First-principles data

Within r²SCAN, Na2PtS2 [Cmc21] is found to have an electronic permittivity of 5.75.
zinc nickel fluoride (ZnNiF6) [R-3] was studied in r2SCAN+U, where its net magnetic moment equals 0.0 μB per atom.